Calculated properties

Calculations on initially clean W(110) after adsorption of 7.1 S atoms per nm² (0.85 nm^2 surface supercell) with r2SCAN+rVV10 yield a mean Bader charge (added S bonded to 3 W) of -0.80 e and a mean S-W bond length (added S bonded to 3 W) of 2.430 Å.
Calculations on Mo diffusion by exchange with a vacancy in NiSi<sub>2</sub> [No. 225] (substitutional on the Ni site, paired with V_Ni) with DFT-r2SCAN (remark: not checked against measurements; an upper bound; activation energies built on it missed their lab check) yield a migration barrier (in all three dimensions) of 3.50 eV and a top of the highest hop in which the guest moves (above the lowest guest-vacancy pair) of 3.18 eV.
With DFT-HSE06, we obtain for Cr on La's site in hexagonal La2O3 [P-3m1] (net spin 5 μB at charge -2 and 4 μB at charge -3) (remark: one charge is never the lowest (negative U); the spin is unsure; it has rearranged away from the named sites) a transition level above valence band (-2/-3) of 4.73 eV and a transition level below conduction band (-2/-3) of 0.51 eV.
Calculations on Ni on Mg's site in MgO [Fm-3m] (charge -1, spin 1/2, about D2h symmetry, nucleus: Ni with 6 O at 2.15 to 2.26 Å, part of the defect and with the most spin) with PBEsol on HSE06 geometries (remark: transition-metal guests' couplings missed their lab check; not a gapped ground state in this method; the orbital term is left out, and may be large) yield an axial ⁶¹Ni hyperfine coupling b (A∥ = a + 2b) of -58.1 MHz.
With PBEsol on HSE06 geometries, we obtain for Hg on Sn's site in rutile SnO2 [P42/mnm] (charge +1, spin 1/2, about C2h symmetry, nucleus: O with 1 Hg at 2.04 Å and 2 Sn at 2.11 Å, 3.01 Å from the atom with the most spin, mean of 2 alike) an isotropic ¹⁷O hyperfine coupling a of -8.18 MHz, an axial ¹⁷O hyperfine coupling b (A∥ = a + 2b) of -5.25 MHz, a quadrupole coupling eQVzz/h of ¹⁷O of -10.1 MHz and a net spin on the atom (in its Voronoi cell) of 0.030 electrons.
With DFT-r2SCAN, we obtain for an O atom (bonded to 1 In and 2 Ga; 2.99 Å from the defect) at an O vacancy holding one H (charge -1; as H on metal; the missing O was bonded to 1 In and 2 Ga; nearest metals Ga at 1.8 Å, In at 2.4 Å, Ga at 2.8 Å, In at 3.4 Å and Ga at 3.5 Å) in amorphous multicomponent oxide with In, Ga and Zn cations in a mole ratio of 3:2:1 (remark: such values missed their lab check; a learned potential made the glass; it may ionize in a larger cell; metals trap two of the electrons, and in HSE06 such forms are almost never as stable as charge +1) a quadrupole coupling C_Q of ¹⁷O of -4.66 MHz and a field-gradient asymmetry η of 0.84.
With RPBE at r2SCAN's lattice, we obtain for a B<sub>Ga</sub>-F<sub>i</sub> pair in wurtzite GaN [No. 186] (charge 0, C1 but nearly Cs symmetry, local vibrational mode: the 3rd highest of 7) (remark: may lie within the host's longitudinal optical band) a harmonic wavenumber of 787 cm-1.
Calculations on the band of the antisymmetric N-H stretch of hydrogen-bonded NH2 bonded to Hf and Si (one mode per cell) at the reacting site after the step N-HfCl3* + N2H4 → N-HfCl2(NHNH2)* + HCl (earlier: HfCl4 binds at N-H and loses Cl as HCl) on β-Si<sub>3</sub>N<sub>4</sub>(0001) surface terminated with 6.0 NH<sub>2</sub> and 6.0 NH per nm² (supercell cross-section 1.5 nm²) with DFT-PBEsol (remark: not checked against measurements; the product may have lower forms; rough, from few k-points) yield an infrared intensity (per cell, summed over both in-plane directions) of 16 km/mol.
Calculations on a Si atom (bonded to 1 B at 2.07 Å, 2 Si at 2.35 to 2.36 Å and 1 Ge at 2.45 Å; bonded to the added B; 0.8 Å into the Si0.75Ge0.25 from the interface) at a Si dangling bond (backed by two O and one Si) with B in place of the Si (charge 0; 1.1 Å into the amorphous SiO2 from the interface) in a stack of SiO<sub>2</sub> on (110)-oriented Si<sub>0.75</sub>Ge<sub>0.25</sub> strained to match the silicon lattice with HSE06 ΔSCF (remark: atoms' shifts narrowly missed their lab check; one small model of the interface; the frozen core made Si's shifts 12% too large in test molecules) yield a core-level Si 2p binding-energy shift (relative to the same atom without the defect) of 0.07 eV.
With DFT-PBEsol, we obtain for zinc atoms randomly occupying silicon lattice sites in NiSi [No. 62] (6% of Si sites, equivalent to 3.1 per 100 total lattice sites) a density of states at the Fermi level of 0.25 states/(eV atom).
Calculations on HCOO adsorbed on the MeCp-precovered Ru(0001) surface (1.9 MeCp/nm²) (cell cross-section 1.59 nm^2) with RPBE//rev-vdW-DF2 (remark: the same calculation in rev-vdW-DF2 missed its lab check on clean surfaces) yield a formation energy (against H2O(g), CH4(g) and H2(g)) of 1.51 eV.
With harmonic transition-state theory on RPBE//rev-vdW-DF2, we obtain for the reaction Ru(acac)2(CO)2* → Ru(CH3C(O)CC(CH3)O)(acac)(CO)2* + H* on Al-terminated RuAl(100) precovered with 11.2 H per nm² (1.61 nm² cell, acac: acetylacetonate) (remark: the barrier may be far too high, as the path may not begin at the reactant's lowest pose; may be too fast, as any rise to the separated fragments isn't counted) a log10 of the forward rate constant in s⁻¹ (200 °C) of -5.5, a log10 of the forward rate constant in s⁻¹ (300 °C) of -2.3 and a log10 of the forward rate constant in s⁻¹ (400 °C) of 0.1.
Calculations on gaseous Ga(OH)2 (name: dihydroxogallium) with G0W0@ωB97X-D3(BJ)//ωB97X-D3(BJ) (remark: not checked against measurements) yield a binding energy of occupied level 1 (counted from the highest, with levels of like energy grouped) of 8.8 eV, a binding energy of occupied level 2 (counted from the highest, with levels of like energy grouped) of 11.5 eV, a binding energy of occupied level 3 (counted from the highest, with levels of like energy grouped) of 12.1 eV, a binding energy of occupied level 4 (counted from the highest, with levels of like energy grouped) of 12.9 eV, a binding energy of occupied level 5 (counted from the highest, with levels of like energy grouped) of 13.0 eV and a binding energy of occupied level 6 (counted from the highest, with levels of like energy grouped) of 13.8 eV.
With r2SCAN+rVV10, we obtain for the band of the symmetric Cu-O stretch of O bonded to three Cu and Ru (2 modes per cell) at the reacting site after the step RuO4 → RuO3* + O* on bare Cu(111) (0.9 nm² cell) (remark: such values missed their lab check in r2SCAN+rVV10; the product may have lower forms) a harmonic wavenumber of the band's lowest mode of 350 cm-1 and a harmonic wavenumber of the band's highest mode of 376 cm-1.
With DFT-PBEsol, we obtain for a N<sub>i</sub>-V<sub>Sc</sub> pair in ScAl<sub>3</sub> [No. 221] (remark: not checked against measurements) a formation energy relative to that of N's most stable site (extreme Al-rich limit, where a native defect costs no energy) of 0.00 eV, a formation energy relative to that of N's most stable site (extreme Sc-rich limit, where a native defect costs no energy) of 2.39 eV and a formation energy relative to that of N's most stable site (chemical potentials midway between their two extremes) of 1.12 eV.
Calculations on the reaction TaHCp2(NH)* → TaHCp2* + NH* on N-terminated ε-TaN(10-11) with RPBE//rev-vdW-DF2 (remark: this method puts whole depositions too far uphill; an adsorbate's ring lies on the surface, and has nearly left its metal) yield a reaction energy (each species adsorbed separately) of -0.52 eV.